compound & case & method & remark & result \\
\hline
amorphous In-Ga oxide (In:Ga = 1:5) & O atom (bonded to 1 In and 2 Ga; 3.73 Å from the defect) at interstitial H (charge -1; as a hydroxyl; nearest metals Ga at 2.5 Å, Ga at 2.6 Å, Ga at 2.8 Å, Ga at 3.0 Å and Ga at 3.2 Å) & HSE06 on r²SCAN geometries & such values missed their lab check; a learned potential made the glass; metals trap two of the electrons, and in HSE06 such forms are almost never as stable as charge +1; includes a lasting rearrangement of the glass & quadrupole coupling C_Q of ¹⁷O 5.00 MHz \\
a-In–Ga–Zn–O with cation ratio In:Ga:Zn = 3:2:1 & O atom (bonded to 2 In, 1 Ga and 1 Zn at 1.96 to 2.34 Å), quenched, defect-free, sample ID 6 & LAK on r²SCAN geometries & such values missed their lab check; a learned potential made the glass; the sign means little, as η is near 1 & quadrupole coupling C_Q of ¹⁷O 2.40 MHz \\
amorphous oxide of In and Zn in the atomic ratio 1:5 & O atom (bonded to 3 In and 1 Zn at 2.06 to 2.22 Å), quenched, defect-free, sample ID 4 & r²SCAN with semicore states & such values missed their lab check; a learned potential made the glass; the sign means little, as η is near 1 & quadrupole coupling C_Q of ¹⁷O 2.67 MHz \\
amorphous oxide of Ga and Zn in the atomic ratio 1:5 & O atom (bonded to 1 Ga and 3 Zn; 2.68 Å from the defect) at interstitial H (charge -1; as a hydroxyl; nearest metals Ga at 2.4 Å, Zn at 2.6 Å, Zn at 2.7 Å, Zn at 2.8 Å and Zn at 2.8 Å) & LAK on r²SCAN geometries & such values missed their lab check; a learned potential made the glass; metals trap two of the electrons, and in HSE06 such forms are almost never as stable as charge +1; includes a lasting rearrangement of the glass & quadrupole coupling C_Q of ¹⁷O 1.47 MHz \\
amorphous oxide of Ga and Zn in the atomic ratio 2:1 & O atom (bonded to 3 Ga; 3.19 Å from the defect) at an O vacancy holding one H (charge -1; as H on metal; the missing O was bonded to 3 Ga; nearest metals Ga at 1.6 Å, Ga at 1.7 Å, Ga at 2.2 Å, Zn at 3.3 Å and Ga at 3.5 Å) & HSE06 on r²SCAN geometries & such values missed their lab check; a learned potential made the glass; metals trap two of the electrons & quadrupole coupling C_Q of ¹⁷O 5.69 MHz \\
amorphous oxide of Ga and Zn in the atomic ratio 1:1 & O atom (bonded to 1 Ga and 2 Zn; 2.93 Å from the defect) at an O vacancy holding two H (charge +2; as one H on metal and a hydroxyl; the missing O was bonded to 1 Ga and 2 Zn; nearest metals Ga at 1.7 Å, Zn at 2.1 Å, Zn at 2.1 Å, Zn at 2.9 Å and Zn at 3.8 Å) & DFT (r2SCAN) & such values missed their lab check; a learned potential made the glass & quadrupole coupling C_Q of ¹⁷O 4.82 MHz; field-gradient asymmetry η 0.34 \\
a-In–Ga–Zn–O with cation ratio In:Ga:Zn = 1:4:1 & O atom (bonded to 2 Ga and 2 Zn at 1.89 to 2.10 Å), quenched, defect-free, sample ID 7 & r²SCAN with semicore states & such values missed their lab check; a learned potential made the glass & quadrupole coupling C_Q of ¹⁷O 3.11 MHz \\
amorphous oxide of In and Zn in the atomic ratio 2:1 & O atom (bonded to 2 In and 2 Zn; 2.90 Å from the defect) at an O vacancy holding two H (charge 0; as two H on metals; the missing O was bonded to 2 In and 2 Zn; nearest metals Zn at 2.1 Å, In at 2.3 Å, In at 2.5 Å, In at 3.0 Å and Zn at 3.3 Å) & HSE06 on r²SCAN geometries & such values missed their lab check; a learned potential made the glass; includes a lasting rearrangement of the glass; the sign means little, as η is near 1 & quadrupole coupling C_Q of ¹⁷O 1.43 MHz \\
a-In–Ga–Zn–O with cation ratio In:Ga:Zn = 2:3:1 & O atom (bonded to 1 In, 1 Ga and 1 Zn at 1.78 to 2.09 Å), quenched, defect-free, sample ID 8 & r²SCAN with semicore states & such values missed their lab check; a learned potential made the glass & quadrupole coupling C_Q of ¹⁷O 4.19 MHz \\
amorphous oxide of In and Zn in the atomic ratio 5:1 & O atom (bonded to 3 In and 1 Zn at 2.03 to 2.24 Å), quenched, defect-free, sample ID 7 & LAK on r²SCAN geometries & such values missed their lab check; a learned potential made the glass & quadrupole coupling C_Q of ¹⁷O 2.59 MHz \\
amorphous oxide of Ga and Zn in the atomic ratio 1:2 & O atom (bonded to 3 Ga; 3.96 Å from the defect) at interstitial H (charge -1; as a hydroxyl; nearest metals Zn at 2.4 Å, Zn at 2.4 Å, Zn at 2.4 Å, Zn at 2.7 Å and Ga at 2.9 Å) & DFT (r2SCAN) & such values missed their lab check; a learned potential made the glass; it may ionize in a larger cell; metals trap two of the electrons, and in HSE06 such forms are almost never as stable as charge +1; includes a lasting rearrangement of the glass & quadrupole coupling C_Q of ¹⁷O 4.54 MHz; field-gradient asymmetry η 0.45 \\
a-In–Ga–Zn–O with cation ratio In:Ga:Zn = 10:1:1 & O atom (bonded to 3 In and 1 Ga; to 2 In and 1 Ga without the defect; 3.26 Å from the defect) at interstitial H (charge -1; as a hydroxyl; nearest metals In at 2.7 Å, In at 2.8 Å, In at 2.8 Å, In at 3.0 Å and In at 3.0 Å) & HSE06 on r²SCAN geometries & such values missed their lab check; a learned potential made the glass; metals trap two of the electrons, and in HSE06 such forms are almost never as stable as charge +1; includes a lasting rearrangement of the glass & quadrupole coupling C_Q of ¹⁷O 2.95 MHz \\